4H-SiC, defect pair of an As substitutional on Si and a Sc substitutional on Si, 4H polytype, charge +1, spin 1/2, on the hexagonal site of Si and the quasi-cubic site of Si, about Cs symmetry, nucleus: C with 3 Si at 1.86 to 1.88 Å and 1 Sc at 2.16 Å, with the most spin by DD-PBE0 on HSE06 geometries → ¹³C Fermi contact term a 54.0 MHz, axial component b of the carbon-13 hyperfine tensor (A∥ = a + 2b) 50.2 MHz, spin density integrated over the atom's Voronoi cell 0.525 electrons
C (Fd-3m), Si on C's site next to interstitial C, charge +1, spin 1/2, about Cs symmetry, nucleus: C with 3 C at 1.30 to 1.44 Å, part of the defect and with the most spin by r2SCAN on HSE06 geometries (remark: in a test radical the isotropic part was over 25% off the all-electron value) → ¹³C Fermi contact term a 192 MHz, axial component b of the carbon-13 hyperfine tensor (A∥ = a + 2b) 71.6 MHz